Calculated properties

- TiAl thermal ALD (TiI4 → Al(C2H5)3) on Al-terminated gamma-TiAl(110), doses: 10 Pa for 2 s then 100 Pa for 10 s, with 5 s purges: a mean-field microkinetic model on optB88-vdW//rev-vdW-DF2 (worse than guessing on published processes) (remark: this model missed its lab check; saturation is unsure, as dense layers rebuild the surface; no growth of TiAl, with solid TiC favoured; that may be false, as this functional puts deposition too far uphill; not yet steady) net growth per cycle of titanium at a deposition temperature of 100 °C 0.041 atoms/nm²